r2SCAN+rVV10 gives the reaction H* → H(g) (desorption of a radical) at a surface C atom on H-covered diamond(001)-2×1 (1.01 nm² cell) a length of the C-H bond before it breaks of 1.09 Å.